hybrid DFT (HSE06) run on O vacancy with 2 neighboring O replaced by 2 N, near the a-HfO₂/a-In₂O₃ interface, z = 2.4 Å into amorphous In₂O₃, with z = 0 at interface 1 (remark: one site in one model; the glass itself may hold the carrier; a nearby site is lower; a lower state of another sort isn't counted; includes a wider rearrangement of the stack; this method missed its lab check) finished: trap energy ET − EV for the +2/0 transition, with respect to the a-In₂O₃ valence band = 1.63 eV